{"compound": "ordered Al0.125In0.375Ga0.5P0.75Sb0.25", "space_group": "#6", "method": "optB88-vdW", "remark": "doubtful: it includes the strain energy of another functional's geometry", "energy of mixing ΔE_mix (reference states: In2Ga2P3Sb and Al2Ga2P3Sb, both in space group R3m) [meV/atom]": 1.919}